First-principles data

| compound | case | functional | remark | harmonic wavenumber of the guest with the glass held still (highest mode) [cm-1] | harmonic wavenumber of the guest with the glass held still (2nd highest mode) [cm-1] | harmonic wavenumber of the guest with the glass held still (3rd highest mode) [cm-1] | harmonic wavenumber of the guest with the glass held still (4th highest mode) [cm-1] | harmonic wavenumber of the guest with the glass held still (5th highest mode) [cm-1] | harmonic wavenumber of the guest with the glass held still (6th highest mode) [cm-1] |
|---|---|---|---|---|---|---|---|---|---|
| non-crystalline SiO2 of normal mass density from a bond-switching simulation | one CH4 molecule, guest at the saddle point in one glass model's migration bottleneck, inside a ring with 7 Si and 7 O members, centred 2.29 Å from the nearest atom before gas insertion, tightest contact H to O 2.18 Å | r2SCAN+rVV10 | the glass is a bond-switching model | 3350 | 3270 | 3210 | 3060 | 1570 | 1550 |